DFT results

NiCoP2 (Pmma, #51); LAK (remark: doubtful: it includes the strain energy of another functional's geometry); formation energy from the elements: -0.22 eV per atom
AgSe (F-43m, #216), neutral Se monovacancy (VSe), 32-atom simulation cell; r2SCAN; N(E) within ~0.4 eV of E_F: 0.766 states/eV per atom
GaIn2PSb2 (Imm2, #44); PBE; mean atomic volume: 30.7 Å^3/atom
B4P3N (P-43m, #215); PBE; average electron effective mass: 0.47 m_e
SnNiLa2O6 (P21/c, #14), (010) surface plane, 11.6 Å thick; PBE; VBM depth below vacuum: 4.86 eV
Co3Fe (P4/mmm, #123), Ni-for-Co substitution (NiCo) (next to 12 Co), substitution level 1/24; r2SCAN; N(E) within ~0.4 eV of E_F: 0.733 states/eV per atom; degree of spin polarisation around E_F: -66.20 %; total spin moment per cell: 65.03 μ_B; largest atomic spin magnetic moment: 2.899 μ_B
AlMnVC (P-6m2, #187), Sn-for-Al substitution (Sn_Al) (next to 6 Al and 6 Mn), 12.5% Sn-doped; PBE; N(E) within ~0.4 eV of E_F: 0.758 states/eV per atom; degree of spin polarisation around E_F: 5.42 %; total spin moment per cell: 11.28 μ_B; largest atomic spin magnetic moment: 1.548 μ_B
PtNiSi2 (Pmn21), (100) surface, 7.0 Å film; PBE; γ_surf: 1.57 J/m^2